{"compound": "hexagonal NbSiC2(11-20) surface", "space_group": "P6_3mc", "system": "6.4 Å film", "method": "PBE", "electron affinity [eV]": 3.61}
{"compound": "TaMo4", "space_group": "I4/m", "system": "(110) surface, 5.0 Å film", "method": "rev-vdW-DF2", "density of states within about 0.2 eV of the Fermi level [states/eV per atom]": 1.021}
{"compound": "orthorhombic ordered As2S2Te0.5Se0.5", "space_group": "Imm2", "method": "PET-OMat-S+D3(BJ) (machine-learned potential)", "remark": "doubtful: it relaxed to a cell whose proportions differ from the given one's by over 8%", "formation energy [eV per atom]": 0.00}
{"compound": "tetragonal ordered Ge2.5Si0.5N4", "space_group": "I-4", "system": "neutral N-site vacancy (next to 3 Ge), 28-atom cell", "method": "PBEsol", "mean outward shift of the defect site's first shell of neighbours [Å]": -0.124, "largest shift of a host atom [Å]": 0.216}
{"compound": "Si2GeC", "space_group": "P-4m2", "system": "neutral Si-on-Ge antisite, 32-atom cell", "method": "LDA", "density of states within about 0.4 eV of the Fermi level [states/eV per atom]": 0.158}
{"compound": "monoclinic ordered Ba0.25Sr0.25Ca0.5F2", "space_group": "P2/m", "method": "PBEsol", "mean distance from Ba to its 8 nearest neighbours [Å]": 2.593, "mean distance from Sr to its 8 nearest neighbours [Å]": 2.487}
{"compound": "orthorhombic tantalum niobium germanide TaNb2Ge6", "space_group": "C222", "method": "PBEsol", "density of states within about 0.4 eV of the Fermi level [states/eV per atom]": 0.347, "energy of mixing from TaGe2 and NbGe2 in the P6222 structure [meV/atom]": -1.200}
{"compound": "tetragonal Ni3Fe intermetallic", "space_group": "I4/mmm", "lab value": "Ni3Fe (Cu3Au type, Pm-3m): saturation moment per atom = 1.2 μB (ordered, approximate)", "method": "PBEsol", "magnetic moment [μB per atom]": 1.13}